Computed values

r2SCAN gives an H guest atom in an interstitial hole of the asymmetric 70° (10 -6 -4 1)/(8 -6 -2 -9) grain boundary of A3 (hcp) Ru (site ranked 2 of 112 by stability with a machine-learned interatomic potential (1 = most stable), 0.99 solute atoms/nm²) (remark: not checked against measurements) an E_seg relative to the most stable site in bulk Ru (negative if bound) of -0.32 eV.